r²SCAN+rVV10 run on Si(110) surface with all other sites capped by H, band of the Ge-H stretch of GeH bonded to Ge and two Si (one mode per cell) at the reacting site after the step GeH4(g) → GeH3* + H* (at two bonded surface atoms (bare Ge and bare Ge)), computational cell 1.3 nm² in area (remark: not checked against measurements; the product may have lower forms) finished: I_IR per cell (E ⊥ surface) = 11 km/mol
rev-vdW-DF2//r²SCAN+rVV10 run on clean Ge(001)-2×1 at an in-plane strain of −3.0%, neutral S atom on Ge's site, slab model with a 1.20 nm² lateral cell (remark: r2SCAN+rVV10 missed its lab check) finished: ΔE(9→top), negative when favorable = -2.61 eV, segregation energy from the ninth to the second atomic layer, negative if favourable = -1.58 eV, E(layer 3, under a dimer row) − E(layer 9) = -1.27 eV, E_seg, 9th → 4th layer, between dimer rows (negative if favorable) = -0.55 eV, sixth-layer segregation energy, referenced to the ninth layer, negative if favourable = -0.14 eV